According to HSE06, a neutral scandium antisite on the magnesium site in AlMgRu$_4$Sc$_2$ (P4/mmm) (32-atom host supercell) has a density of states within about 0.4 eV of the Fermi level of 0.638 states/eV per atom.

According to r2SCAN+SOC, a tungsten-for-molybdenum substitution (site 2 of 2) in As$_3$K$_2$Mo$_3$ (P-6m2) (1 of 12 replaced) has a density of states within about 0.4 eV of the Fermi level of 0.486 states/eV per atom.

At the r²SCAN level, Fe substituting for Ti in Ti3Sn (Pm-3m) (1 in 24) shows a density of states within about 0.4 eV of the Fermi level of 0.973 states/eV per atom, a spin polarisation near the Fermi level of 2.59 %, a net spin moment of the cell of 2.157 μB and a largest spin moment on one atom of 2.818 μB.

According to r²SCAN, a magnesium-for-aluminum substitution (site 3 of 3) in Al$_5$Mo (P6$_3$22) (1 of 40 replaced) has a density of states within about 0.4 eV of the Fermi level of 0.188 states/eV per atom.

According to TM, a neutral gold antisite on the hafnium site in AlAuHf (P-6m2) (36-atom host supercell) has a density of states within about 0.4 eV of the Fermi level of 0.502 states/eV per atom.

At the PBEsol level, LaPt$_4$Si$_4$Th (Cmmm) shows a density of states within about 0.4 eV of the Fermi level of 0.579 states/eV per atom, a shear modulus (Hill average) of 47.50 GPa, a Young's modulus (Hill average) of 129.6 GPa, a highest zone-centre vibration of the computed cell of 401.0 cm⁻¹, an energy of mixing from ThPt2Si2 and LaPt2Si2 in the I4/mmm structure of -0.576 meV/atom and a Poisson's ratio (Hill average) of 0.364.

At the r²SCAN level, an antimony-for-titanium substitution in C15 Cr$_2$Ti (1 of 8 replaced) shows a density of states within about 0.4 eV of the Fermi level of 0.601 states/eV per atom.

According to r²SCAN, a neutral Cu-on-Mn antisite in CuMnTe2 (P-4m2) (32-atom cell) has a density of states within about 0.4 eV of the Fermi level of 0.549 states/eV per atom, a spin polarisation near the Fermi level of 42.03 %, a net spin moment of the cell of 26.1 μB and a largest spin moment on one atom of 4.315 μB.